4H-SiC (No. 186), Ti_Si–F_C complex, 4H polytype, charge 0, spin 1/2, on the hexagonal site of Si and the quasi-cubic site of C, about Cs symmetry, nucleus: Ti with 3 C at 1.99 to 2.08 Å and 1 F at 2.02 Å, part of the defect and with the most spin; HSE06 hybrid DFT (remark: transition-metal guests' couplings missed their lab check; much of the isotropic part may be the PAW potential's error; the orbital term is left out, and may be large); ⁴⁷Ti principal hyperfine coupling constant (smallest in magnitude): -4.76 MHz; principal value of A(⁴⁷Ti) with the second-largest magnitude: 10.3 MHz; principal titanium-47 hyperfine parameter of greatest magnitude: 33.8 MHz; core contribution to A_iso(⁴⁷Ti): 28.9 MHz
rutile TiO2 (No. 136), Pd_Ti, charge -2, spin 1, about D2h symmetry, nucleus: Ti with 6 O at 1.86 to 2.00 Å, 3.57 Å from the atom with the most spin, mean of 4 alike; HSE06 hybrid DFT (remark: hardly checked against measurements for such a metal; much of the isotropic part may be the PAW potential's error; the orbital term is left out, and may be large); ⁴⁷Ti principal hyperfine coupling constant (smallest in magnitude): 0.42 MHz; principal value of A(⁴⁷Ti) with the second-largest magnitude: 0.68 MHz; principal titanium-47 hyperfine parameter of greatest magnitude: 1.40 MHz; core contribution to A_iso(⁴⁷Ti): 0.73 MHz
cubic Y2O3 (No. 206), Ti_Y, charge 0, spin 1/2, on the Y site with 6 O at a mean 2.28 Å, about S6 symmetry, nucleus: Ti with 6 O at 2.14 to 2.16 Å, part of the defect and with the most spin; HSE06 hybrid DFT (remark: transition-metal guests' couplings missed their lab check; much of the isotropic part may be the PAW potential's error; the orbital term is left out, and may be large); ⁴⁷Ti principal hyperfine coupling constant (smallest in magnitude): 1.23 MHz; principal value of A(⁴⁷Ti) with the second-largest magnitude: 50.9 MHz; principal titanium-47 hyperfine parameter of greatest magnitude: 50.9 MHz; core contribution to A_iso(⁴⁷Ti): 60.9 MHz